Computed values

r2SCAN+rVV10 run on initially bare amorphous HfO2, after adsorbing 7.5 HF per nm², 1.20 nm² cell (remark: a rebuilt layer, which a real surface needn't reach; one patch of a glass that a learned potential made) finished: mean Bader charge of added H bonded to 1 O = 0.64 e, mean H-O bond length for added H bonded to 1 O = 0.976 Å